yttrium monosilicide [P21/m] / DFT (PBEsol) / θD^el: 463.2 K